SiCl4 on Si-CH3-terminated α-cristobalite SiO2(101) (4.9 Si-CH3 per nm²) (molecularly adsorbed at 0.61 per nm²) was studied in r2SCAN+rVV10, where its shortest non-bonded adsorbate Cl to surface H distance equals 2.78 angstrom and its largest adsorption-induced change in Si-Cl bond length equals -0.004 angstrom.
Si(nPr)Cl3 adsorbed on β-Si3N4(0001) with 6.0 NH2 and 6.0 NH per nm² (coverage 0.67 per nm², intact) was studied in r2SCAN+rVV10, where its shortest non-bonded adsorbate Cl to surface H distance equals 2.66 angstrom and its largest adsorption-induced change in Si-Cl bond length equals 0.015 angstrom.
Within r2SCAN+rVV10, Si(nPr)Cl3 adsorbed on TiN(111), with a full layer of NH in the places of the next N (molecularly adsorbed at 1.08 per nm²) (remark: an idealized termination) is found to have a shortest non-bonded adsorbate Cl to surface H distance of 2.76 angstrom.
Within r2SCAN+rVV10, WCl5 adsorbed on 4H-SiC(0001), with one OH on each top Si atom (coverage 1.02 per nm², intact) (remark: an idealized termination) is found to have a shortest non-bonded adsorbate Cl to surface H distance of 2.73 angstrom and a largest adsorption-induced change in W-Cl bond length of 0.008 angstrom.
Within r2SCAN+rVV10, AlN(0001) with NH2 on three of every four top Al atoms and NH3 on the fourth, with adsorbed Si2Cl6 (molecularly adsorbed at 1.00 per nm²) (remark: the slab has an unscreened polarization field; at best metastable, as a reacted form is lower in r2SCAN+rVV10) is found to have a shortest non-bonded adsorbate Cl to surface H distance of 2.77 angstrom, a largest change in Si–Si bond distance upon adsorption of 0.030 angstrom and a largest adsorption-induced change in Si-Cl bond length of 0.008 angstrom.